Computed values

- RhCl(PF3)2 on Si-terminated RhSi(011) (MnP prototype, axes b < a < c): rev-vdW-DF2 (remark: this method missed its lab check) energy of adsorption (negative = exothermic) -3.82 eV, formation energy relative to Rh(s), HCl(g), HF(g), PH3(g) and H2(g) -6.50 eV
- NiAl(110) with 4.3 F per square nanometre adsorbed on its terrace, etch step *NiF + *F → NiF2(g) (the Ni is an adatom, and takes F from the terrace), periodic surface cell, 0.92 nm² in area: rev-vdW-DF2//r2SCAN+rVV10 (remark: not checked against measurements; a higher saddle may lie on the way; the open-shell product is less sure) max_(i<j) (Ej − Ei) along the reaction path, including desorption 3.63 eV
- Cu6/(NH2 + H)/Si(100)-(2×1) (one pair on each dimer, all NH2 on the same side of the row), adsorbed without reacting with the surface: rev-vdW-DF2 (remark: the same calculation in r2SCAN+rVV10 missed its lab check; an atom lies within the surface; a larger cell may hold a lower, longer shape; rests on an intact structure that is metastable against reacting with the surface; the flat form isn't level) energy of the heaped or upright form less the flat-lying form -0.45 eV
- Al(N(CH3)2)2Cp adsorbed on Al-terminated θ-CuAl2(001): detailed balance with unit sticking on r2SCAN+rVV10//rev-vdW-DF2 (remark: the same calculation in rev-vdW-DF2 missed its lab check on binding energies) log10 of the rate constant for desorption in s⁻¹ at 200 °C -8.3, log10 of the rate constant for desorption in s⁻¹ at 300 °C -3.3, log10 of the rate constant for desorption in s⁻¹ at 400 °C 0.2
- ZrO2 (Pca2₁) doped with Ti at 6.25% of the cation sublattice, (111) film with εxx = εyy = -3% in the film plane, one Zr30Ti2O64 SQS supercell, homogeneous reversal via space group Pbcm, O atoms traversing the cation planes: DFT (LDA) (remark: the same calculation in r2SCAN+rVV10 missed its lab check; real films switch at far lower fields) forward-switching intrinsic Ec, from the steepest gradient of the energy–polarization path 12.9 MV/cm, ideal coercive field from the steepest point of the switching energy profile, backward 11.1 MV/cm
- Hf0.5Zr0.5O2 (Pca2₁), lattice-matched to the polar phase's (001) plane under 0% biaxial strain, own minimum-energy orientation, cation disorder from a single Hf16Zr16O64 SQS: DFT-PBEsol (remark: not checked against measurements) shortest pseudocubic lattice parameter 5.034 Å, intermediate pseudo-cubic cell parameter 5.056 Å, largest of the three pseudocubic cell lengths 5.242 Å
- bare TiN(100) slab, reaction [C6H6N]* + Ru(tmm)(CO)3 → [C6H6N]Ru(tmm)(CO)2* + CO (Ru(tmm)(CO)3 = tricarbonyl(trimethylenemethane)ruthenium) at a full inhibitor layer of aniline (bound by aniline → C6H6N* + ½ H2; 4.5 per nm²), less one molecule per cell,, 1.78 nm² of surface per supercell: optB88-vdW//r2SCAN+rVV10 (remark: not checked against measurements; an unconfirmed saddle) ETS relative to the separated reactants 1.69 eV, transition-state energy relative to the adsorbed state 2.26 eV
- perovskite-type SrTiO3 in which barium replaces 4 of the strontium atoms in 8 formula units, one quasi-random cell, (001) film at +3% biaxial strain, space group Ama2: DFT-PBEsol (remark: not checked against measurements; for one orientation of the dopants) strain-induced energy change ΔE from the zero-stress state 54.1 meV per formula unit, average biaxial stress (+ tensile, − compressive) 4.4 GPa